Computed values

With r2SCAN+rVV10, we obtain for TiCl4 adsorption on OH- and H-covered Ge(100)-2×1, one OH and one H per dimer, all OH on the same side of the row (molecular adsorbate, areal density 0.78 nm⁻²) a minimum Ti-O distance between adsorbate Ti and surface O of 2.08 Å, a closest H···Cl hydrogen-bonding contact, surface O-H as donor of 2.54 Å and a largest change in Ti–Cl bond distance upon adsorption of 0.096 Å. With r2SCAN+rVV10, we obtain for TiBr4 adsorbate on the (101) surface of α-cristobalite SiO2 bearing 2.4 Me3SiO– and 2.4 OH groups per nm² (molecular adsorbate, areal density 0.61 nm⁻²) (remark: distant slab atoms move, so it may depend on the cell's size; one of several forms of this termination) a minimum Ti-O distance between adsorbate Ti and surface O of 2.27 Å, a closest H···Br hydrogen-bonding contact, surface O-H as donor of 2.52 Å and a largest change in Br–Ti bond distance upon adsorption of 0.079 Å. With r2SCAN+rVV10, we obtain for adsorbed TiF4 on hydroxylated alpha-Al2O3(0001), 15.3 bridging OH/nm² (molecular adsorbate, areal density 0.73 nm⁻²) a minimum Ti-O distance between adsorbate Ti and surface O of 1.96 Å, a closest H···F hydrogen-bonding contact, surface O-H as donor of 1.76 Å and a largest change in Ti–F bond distance upon adsorption of 0.116 Å. Calculations on Ti(OiPr)4 adsorbed on Ru(0001), with a quarter layer of O in hcp hollows (2×2) (coverage 0.57 per nm², intact) with rev-vdW-DF2 yield a minimum Ti-O distance between adsorbate Ti and surface O of 2.04 Å. Calculations on Ti(OiPr)4 adsorbed on Mo(110), with half a layer of O in threefold hollows (2×1) (molecular adsorbate, areal density 0.55 nm⁻²) with vdW-DF2 (remark: at best metastable, as a reacted form is lower in r2SCAN+rVV10) yield a minimum Ti-O distance between adsorbate Ti and surface O of 2.17 Å. Calculations on Ti(NMe2)4 adsorbed on hydroxylated hexagonal La2O3(0001), with 10.0 OH per nm² (molecular adsorbate, areal density 0.83 nm⁻²) with r2SCAN+rVV10 (remark: one of several forms of this termination; the surface is metastable, as it has a lower form) yield a minimum Ti-O distance between adsorbate Ti and surface O of 2.19 Å, a closest H···N hydrogen-bonding contact, surface O-H as donor of 1.83 Å and a largest change in Ti–N bond distance upon adsorption of 0.081 Å.